DFT results

1. ferroelectric LiTaO3 [No. 161], Gd_Li: DD-RSH-CAM shortest Gd–O separation, defect charge +2 2.20 angstrom, Gd off-site displacement, q = +2 0.42 angstrom, shortest Gd–O separation, defect charge +1 2.19 angstrom, Gd off-site displacement, q = +1 0.41 angstrom
2. Ru [No. 194], H diffusing interstitially, fastest diffusion direction [001], 1 bar H2, dilute limit assumed, tunneling and compound formation neglected: r2SCAN+rVV10 + harmonic transition-state theory on rescaled r2SCAN geometries and vibrations (remark: the same calculation in r2SCAN missed its lab check on activation energies) base-10 logarithm of the permeability in atoms per meter per second at 100 °C 7.7, base-10 logarithm of the permeability in atoms per meter per second at 400 °C 12.8, base-10 logarithm of the permeability in atoms per meter per second at 800 °C 15.2
3. α-cristobalite SiO2(101) surface with 4.9 single silanol groups per nm², band of the Si-C stretch of CH2 bonded to C and Si (mixed with the skeletal bend at Si bonded to C, two Cl and O; symmetric Si-O stretch of O bonded to two Si; one mode per cell) at the reacting site after the step O-H* + Si(nPr)Cl3 → O-Si(nPr)Cl2* + HCl, 1.6 nm² supercell: rev-vdW-DF2 (remark: such values missed their lab check in r2SCAN+rVV10; the product may have lower forms) harmonic wavenumber 762 1/cm
4. rupture of the silicon–oxygen bond of the low-k organosilicate model compound Si(OSiH3)2(CH3)-OSiH3 by HF in an aqueous medium, associative pathway, 3 additional explicit waters, etchant concentration 1 mol/L: ωB97M-V/C-PCM//B3LYP-D4 (remark: this method missed its lab check; the change with temperature is unreliable) log10 of the Eyring rate constant per bond (s⁻¹) at 80 °C and 1 M etchant -1.4
5. Sr-site co-substituted SrTiO3 perovskite (1 La + 1 Na, 4-f.u. cell), most favorable arrangement found, cell and ions relaxed, space group P1, referred to pseudo-cubic axes a ≤ b ≤ c: GGA-PBEsol (remark: not checked against measurements; functionals disagree on how polar it is; the soft mode is very sensitive to the pseudopotentials; the cell is polar, so this may be a frozen ferroelectric's response; omits the quantum motion that keeps real SrTiO3 non-polar; includes local shifts around the defects) ionic dipole moment per unit volume from formal charges 9.2 μC/cm2
6. amorphous In-Ga-O with In:Ga = 1:5, O atom (neighbours Ga at 1.89 Å (which has 4 O), Ga at 1.92 Å (4 O), In at 2.25 Å (5 O), In at 2.53 Å (5 O); 2.51 Å from the defect) at an O vacancy (charge +2; the missing O was bonded to 1 In and 3 Ga; nearest metals In at 2.0 Å, Ga at 2.2 Å, Ga at 2.4 Å, Ga at 2.8 Å and Ga at 3.3 Å): HSE06 ΔSCF on r2SCAN geometries (remark: not checked against measurements; a learned potential made the glass; includes a lasting rearrangement of the glass; without the cell's charged background, about 0.2 eV higher per unit of positive charge) ΔBE(O 1s) relative to the O mean in the defect-free film 0.73 eV
7. Pca2_1 ZrO2 (111) slab in vacuum (5 cation layers), polar axis [001], no adsorbates: r2SCAN+rVV10 (remark: not checked against measurements; includes the effect of the field from its faces' net charge) slab energy in excess of the bulk crystal divided by the total area of both surfaces 1.589 J m⁻², E_rel (reference: bulk monoclinic P21/c) 488.6 meV per cation
8. 4H-SiC [P63mc], vacancy of C, 4H polytype, charge -2, on the C site with 4 Si at 1.89 Å, atom: C with 4 Si at 1.85 to 2.14 Å, 3.0 Å from the defect: PBEsol ΔSCF on r2SCAN geometries (remark: such values missed their lab check) C 1s XPS chemical shift vs. the equivalent site in the defect-free crystal -1.25 eV, C 1s core-level binding energy shift relative to the average over C sites in the perfect crystal -1.23 eV